Task: estimate the optB88-vdW result for HfCu₃S₄ (P4̄3m).
Answer: ΔHf -0.8 eV/atom

Q: What does PET-MAD-S 1.6 (machine-learned potential) give for MgBe4SSe4 (I-4m2)?
A: The ΔHf is -1.1 eV/atom.

Task: estimate the mBEEF result for HfCuGe (P6₃/mmc).
Answer: ΔHf -0.5 eV/atom

Q: What does DFT-PBEsol give for InAl₄SbAs₄ (Imm2)?
A: The ΔHf is -0.3 eV/atom.

Task: estimate the rVV10 result for Hg2Te2SeS3 (Cm).
Answer: ΔHf -0.1 eV/atom

Q: What does DFT-PBEsol give for Sc3AlN (Cmmm)?
A: The ΔHf is -1.1 eV/atom.

Task: estimate the DFT (LDA) result for MgYCuAsP (Cm).
Answer: ΔHf -0.9 eV/atom

Q: What does RPA@r2SCAN give for ScGa2AlN4 (I-4)?
A: The ΔHf is -1.1 eV/atom.